Calculated properties

formula, symmetry, case, theory, remark, calculated bandgap of the photodiode absorber [eV]
cubic BaSnO3, Pm-3m, "wavelength: 266, thickness: 1000, diameter: 30, bias: 2, gap: G0W0, bands: semilocal", "G0W0 from r2SCAN, with r2SCAN's spin-orbit correction", -, 2.97
AcGaO₃, "Pm3̄m, No. 221", -, "HSE06, with r2SCAN's spin-orbit correction", -, 4.91
HgCd₂Te₂Se, "I4̄m2, No. 119", "wavelength: 850, thickness: 600, diameter: 5, bias: 1.2, gap: HSE06, bands: hse06, hole mobility: 27", "HSE06, with r2SCAN's spin-orbit correction", with an input set by hand, 0.57
Ag₂CdGeTe₄, "I4̄, No. 82", -, "HSE06, with r2SCAN's spin-orbit correction", -, 0.65
SbAsSe₃, "Pnma, No. 62", -, "HSE06, with r2SCAN's spin-orbit correction", -, 0.82
Li8CeO6, R-3, "wavelength: 210, thickness: 2000, diameter: 80, bias: 5, gap: HSE06, bands: semilocal", "HSE06, with r2SCAN's spin-orbit correction", -, 4.64
samarium digermanate, "C2/m, No. 12", -, "HSE06, without spin-orbit coupling", 4f levels left out, 5.73
YAlS₃, "Pnma, No. 62", "wavelength: 193, thickness: 2000, diameter: 50, bias: 3, gap: HSE06, bands: semilocal", "HSE06, with r2SCAN's spin-orbit correction", -, 2.97
BaAu₂GeSe₄, "I222, No. 23", -, "HSE06, with r2SCAN's spin-orbit correction", -, 1.01
RaGe₄O₉, "P321, No. 150", -, "HSE06, with r2SCAN's spin-orbit correction", -, 5.02
Ba2MgTeO6, Fm-3m, -, "HSE06, with r2SCAN's spin-orbit correction", -, 4.11
orthorhombic LaYO3, Pnma, "wavelength: 160, thickness: 2000, diameter: 50, bias: 3, gap: HSE06, bands: semilocal", "HSE06, with r2SCAN's spin-orbit correction", -, 6.32
cubic BaZrO3, Pm-3m, -, "HSE06, with r2SCAN's spin-orbit correction", -, 4.66
Al2SnCl8, C2/c, -, "HSE06, with r2SCAN's spin-orbit correction", -, 4.85
Sr3SbN, P63/mmc, -, "HSE06, with r2SCAN's spin-orbit correction", -, 1.48
octalithium silicate, "P6₃cm, No. 185", -, "HSE06, without spin-orbit coupling", -, 6.46